Simulation summary

SevenNet-l3i5 (machine-learned potential) gives CuInSe2 (space group Pmn21) (+2% biaxial strain in the (010) plane) a strain energy of 5.156 meV per atom and an average in-plane stress (tensile positive) of 1.623 GPa.
MEAM (force field) gives B2 TiCo (space group Pm3̄m) (uniaxially strained by -0.75% along [111]) a strain energy of 0.682 meV per atom and a uniaxial normal stress (compression negative) of -2.340 GPa.